Calculated properties

Formula	Case	Theory	Remark	Result
gas-phase reaction of Ta((CH3)3CN)(N(CH3)2)3 with SiH2Cl2 giving Ta((CH3)3CN)(N(CH3)2)2(SiHCl2) and HN(CH3)2	-	transition-state theory with Eckart tunneling on PW6B95-D3(BJ)//ωB97X-D3(BJ)	not checked against measurements	log10 of the high-pressure-limit rate constant (cm³ molecule⁻¹ s⁻¹) at 100 °C -26.8; log10 of the high-pressure-limit rate constant (cm³ molecule⁻¹ s⁻¹) at 200 °C -24.4; log10 of the high-pressure-limit rate constant (cm³ molecule⁻¹ s⁻¹) at 300 °C -22.8; log10 of the high-pressure-limit rate constant (cm³ molecule⁻¹ s⁻¹) at 400 °C -21.6
gas-phase protolysis Co(Me-amd)2 + N2H4 → Co(Me-amd)(NH2NH) + HMe-amd	HMe-amd: N,N'-dimethylacetamidine, Me-amd: N,N'-dimethylacetamidinate	transition-state theory with Eckart tunneling on r²SCAN-D4//ωB97X-D3(BJ)	the same calculation in ωB97M-V missed its lab check on rates; in ωB97M-V at 300 °C it's limited by the products' separation, so only an upper bound; a ground state's spin is unsure; overstated, as the saddle lies below the reactants	log10 of the high-pressure-limit rate constant (cm³ molecule⁻¹ s⁻¹) at 100 °C -16.8; log10 of the high-pressure-limit rate constant (cm³ molecule⁻¹ s⁻¹) at 200 °C -14.7; log10 of the high-pressure-limit rate constant (cm³ molecule⁻¹ s⁻¹) at 300 °C -13.3; log10 of the high-pressure-limit rate constant (cm³ molecule⁻¹ s⁻¹) at 400 °C -12.3
reaction of In(CH3O)2(CH3) with CH3OH to form In(CH3O)3 and CH4 in the gas phase	-	transition-state theory with Eckart tunneling on r²SCAN-D4//ωB97X-D3(BJ)	the same calculation in ωB97M-V missed its lab check on rates	log10 of the high-pressure-limit rate constant (cm³ molecule⁻¹ s⁻¹) at 100 °C -21.7; log10 of the high-pressure-limit rate constant (cm³ molecule⁻¹ s⁻¹) at 200 °C -20.3; log10 of the high-pressure-limit rate constant (cm³ molecule⁻¹ s⁻¹) at 300 °C -19.3; log10 of the high-pressure-limit rate constant (cm³ molecule⁻¹ s⁻¹) at 400 °C -18.5
SiH2ClCH3 + AlH3 → SiH3Cl + AlH2(CH3) (gas-phase ligand exchange)	-	transition-state theory with Eckart tunneling on CCSD(T)//ωB97X-D3(BJ)	not checked against measurements	log10 of the high-pressure-limit rate constant (cm³ molecule⁻¹ s⁻¹) at 100 °C -26.1; log10 of the high-pressure-limit rate constant (cm³ molecule⁻¹ s⁻¹) at 200 °C -23.5; log10 of the high-pressure-limit rate constant (cm³ molecule⁻¹ s⁻¹) at 300 °C -21.8; log10 of the high-pressure-limit rate constant (cm³ molecule⁻¹ s⁻¹) at 400 °C -20.6
TaCl5 + Ga(CH3)3 → Ta(CH3)Cl4 + Ga(CH3)2Cl (gas-phase ligand exchange)	-	transition-state theory with Eckart tunneling on r²SCAN-D4//ωB97X-D3(BJ)	not checked against measurements; overstated, as the saddle lies below the reactants	log10 of the high-pressure-limit rate constant (cm³ molecule⁻¹ s⁻¹) at 100 °C -12.6; log10 of the high-pressure-limit rate constant (cm³ molecule⁻¹ s⁻¹) at 200 °C -13.0; log10 of the high-pressure-limit rate constant (cm³ molecule⁻¹ s⁻¹) at 300 °C -13.2; log10 of the high-pressure-limit rate constant (cm³ molecule⁻¹ s⁻¹) at 400 °C -13.4
gas-phase protolysis Pt(MeCp)(CH3)2I + HI → Pt(MeCp)(CH3)I2 + CH4	-	transition-state theory with Eckart tunneling on ωB97M-V//ωB97X-D3(BJ)	this method missed its lab check on rates	log10 of the high-pressure-limit rate constant (cm³ molecule⁻¹ s⁻¹) at 100 °C -29.0; log10 of the high-pressure-limit rate constant (cm³ molecule⁻¹ s⁻¹) at 200 °C -25.9; log10 of the high-pressure-limit rate constant (cm³ molecule⁻¹ s⁻¹) at 300 °C -23.9; log10 of the high-pressure-limit rate constant (cm³ molecule⁻¹ s⁻¹) at 400 °C -22.4
the gas-phase oxidative addition CuCl + GeH4 → CuH(GeH3)Cl	-	transition-state theory with Eckart tunneling on CCSD(T)//ωB97X-D3(BJ)	the same calculation in ωB97M-V missed its lab check on rates; a large T1 diagnostic; needs a change of spin, so may be far slower; may be far slower at low pressure; a path in another spin may be far faster; its basis overbinds saddles with such heavy atoms, so the barrier is probably too low	log10(k∞/cm³ molecule⁻¹ s⁻¹) at 100 °C on the triplet surface -47.1; log10(k∞/cm³ molecule⁻¹ s⁻¹) at 200 °C on the triplet surface -39.4; log10(k∞/cm³ molecule⁻¹ s⁻¹) at 300 °C on the triplet surface -34.3; log10(k∞/cm³ molecule⁻¹ s⁻¹) at 400 °C on the triplet surface -30.7
insertion channel of the gas-phase GeH2 + SiH2Cl2 reaction leading to GeH2ClSiH2Cl	-	transition-state theory with Eckart tunneling on r²SCAN-D4//ωB97X-D3(BJ)	the same calculation in ωB97M-V missed its lab check on rates; may be far slower at low pressure	log10 of the high-pressure-limit rate constant (cm³ molecule⁻¹ s⁻¹) at 100 °C -12.2; log10 of the high-pressure-limit rate constant (cm³ molecule⁻¹ s⁻¹) at 200 °C -12.4; log10 of the high-pressure-limit rate constant (cm³ molecule⁻¹ s⁻¹) at 300 °C -12.6; log10 of the high-pressure-limit rate constant (cm³ molecule⁻¹ s⁻¹) at 400 °C -12.7
the gas-phase protolysis Al(CH3CH(CH3)O)(CH3)(NH2) + NH3 → Al(CH3CH(CH3)O)(NH2)2 + CH4	-	transition-state theory with Eckart tunneling on ωB97M-V//ωB97X-D3(BJ)	this method missed its lab check on rates	log10 of the high-pressure-limit rate constant (cm³ molecule⁻¹ s⁻¹) at 100 °C -19.0; log10 of the high-pressure-limit rate constant (cm³ molecule⁻¹ s⁻¹) at 200 °C -17.9; log10 of the high-pressure-limit rate constant (cm³ molecule⁻¹ s⁻¹) at 300 °C -17.1; log10 of the high-pressure-limit rate constant (cm³ molecule⁻¹ s⁻¹) at 400 °C -16.5
TaHF4 + SiH4 → TaH2F3 + SiH3F (gas-phase ligand exchange)	-	transition-state theory with Eckart tunneling on ωB97M-V//ωB97X-D3(BJ)	not checked against measurements	log10 of the high-pressure-limit rate constant (cm³ molecule⁻¹ s⁻¹) at 100 °C -24.9; log10 of the high-pressure-limit rate constant (cm³ molecule⁻¹ s⁻¹) at 200 °C -22.5; log10 of the high-pressure-limit rate constant (cm³ molecule⁻¹ s⁻¹) at 300 °C -20.9; log10 of the high-pressure-limit rate constant (cm³ molecule⁻¹ s⁻¹) at 400 °C -19.7
reaction of WCl6 with HBr to form WBrCl5 and HCl in the gas phase	-	transition-state theory with Eckart tunneling on PW6B95-D3(BJ)//ωB97X-D3(BJ)	the same calculation in ωB97M-V missed its lab check on rates	log10 of the high-pressure-limit rate constant (cm³ molecule⁻¹ s⁻¹) at 100 °C -28.4; log10 of the high-pressure-limit rate constant (cm³ molecule⁻¹ s⁻¹) at 200 °C -25.0; log10 of the high-pressure-limit rate constant (cm³ molecule⁻¹ s⁻¹) at 300 °C -22.7; log10 of the high-pressure-limit rate constant (cm³ molecule⁻¹ s⁻¹) at 400 °C -21.1
BCl3(g) + Si(CH3)3(N(CH3)2)(g) → BCl2N(CH3)2(g) + SiCl(CH3)3(g)	-	transition-state theory with Eckart tunneling on PW6B95-D3(BJ)//ωB97X-D3(BJ)	not checked against measurements; overstated, as the saddle lies below the reactants	log10 of the high-pressure-limit rate constant (cm³ molecule⁻¹ s⁻¹) at 100 °C -17.3; log10 of the high-pressure-limit rate constant (cm³ molecule⁻¹ s⁻¹) at 200 °C -17.1; log10 of the high-pressure-limit rate constant (cm³ molecule⁻¹ s⁻¹) at 300 °C -17.0; log10 of the high-pressure-limit rate constant (cm³ molecule⁻¹ s⁻¹) at 400 °C -16.9